Calculated properties

C2H5 adsorbed on Mo(110) already carrying 2.9 (CH3)3CN adsorbates per square nanometre, lateral cell area: 1.75 nm²
functional: rev-vdW-DF2
remark: this method missed its lab check on clean surfaces; the clean surface's cell may differ in width
E_ads − E_ads(clean surface), positive if weaker: 0.31 eV